| compound | symmetry | functional | remark | magnetization M [μB/atom] |
|---|---|---|---|---|
| NaBiNiWO₆ | Pc, No. 7 | r2SCANh | - | 0.00 |
| CdAl₁₆Sn₇O₃₂ | Pm, No. 6 | r2SCANh | - | 0.00 |
| Ba₂Ge | Pnma, No. 62 | r2SCAN | - | 0.00 |
| BaGe(BO3)2 | R-3 | r2SCAN+rVV10 | - | 0.00 |
| ScNi₃ | Cmcm, No. 63 | r2SCAN | - | 0.17 |
| BaFeRh3As3 | Cmme | r2SCAN | - | 0.00 |
| Li₆Zn₂P | P-3m1, No. 164 | r2SCAN | - | 0.00 |
| Na₁₃Nb₄O₁₇ | P-1, No. 2 | r2SCAN | the magnetic order is undecided | 0.03 |
| Zr₆B₄AsN₃ | P-6m2, No. 187 | r2SCAN | - | 0.00 |
| Y₄GaTe₃ | Cmcm, No. 63 | r2SCAN | - | 0.00 |
| La₂SnO₂Cl | P4/nmm, No. 129 | r2SCAN+rVV10 | - | 0.00 |
| La₂NS | Fd-3m, No. 227 | r2SCAN | - | 0.00 |
| CuBS₂ | Pca2₁, No. 29 | r2SCAN | - | 0.00 |
| Sc₁₇GaTe₉S₁₈ | Imm2, No. 44 | HSEsol | - | 0.00 |
| Cu₃ZnInSnO₆ | C2, No. 5 | HSE06 | - | 0.00 |
| BaNb2O6 | Pbam | r2SCAN | - | 0.00 |
| CsZnAmS₃ | Cmcm, No. 63 | r2SCAN | the magnetic order is undecided | 1.00 |
| Hf2CP | P63/mmc | r2SCAN | - | 0.00 |
| NaBa2Sc2Os6Si6 | I4/mmm | r2SCAN | - | 0.00 |
| Cu₆Be₁₇Ga | R3m, No. 160 | r2SCAN | - | 0.00 |
| Ti₈Al₄CN₃ | P-3m1, No. 164 | r2SCAN | - | 0.00 |
| double perovskite Ca₂MnWO₆ | - | r2SCAN+U | - | 0.00 |
| CuCr₂O₇ | P2₁, No. 4 | r2SCAN+U+rVV10 | the magnetic order is undecided | 0.10 |
| Ag12Te | P4/nmm | r2SCAN+rVV10 | - | 0.00 |
| diamond cubic Si | Fd-3m | r2SCAN+rVV10 | - | 0.00 |
| Mg₈TcCd₈Sn₁₅As₃₂ | P-4, No. 81 | r2SCAN+rVV10 | - | 0.00 |
| Ca15ThSn16O48 | R3 | B3LYP | - | 0.00 |
| MoO3 | Cc | r2SCAN | - | 0.00 |
| Ag₂Te₄O₁₁ | P-1, No. 2 | r2SCANh | - | 0.00 |
| Sc₂Te₃ | P2/m, No. 10 | r2SCAN+rVV10 | - | 0.00 |
| LaAsS | Pnma, No. 62 | r2SCAN | - | 0.00 |
| Cs2InGaF6 | Fm-3m | r2SCAN | - | 0.00 |